With RPBE//rev-vdW-DF2, we obtain for the H-transfer step from adsorbed CH$_{3}$OH to the Rh(100) surface, CH$_{3}$OH* → CH$_{3}$O* + H* (remark: not checked against measurements) a reaction energy at infinite separation of the adsorbed species of -0.13 eV. Calculations on HBr-covered Si(111)-(2×2) adatom–rest-atom reconstruction (7.8 HBr per nm², starting from the bare surface) (1.53 nm² cell) with r2SCAN+rVV10 (remark: a rebuilt layer, which a real surface needn't reach; from a provisional projection) yield a mean ICOHP of the intact back bonds to Si before the modification (lifted surface Si bonded to 2 Br and 1 H of the added atoms) of -4.46 eV and a mean ICOHP of the intact back bonds to Si after the modification (lifted surface Si bonded to 2 Br and 1 H of the added atoms) of -5.29 eV.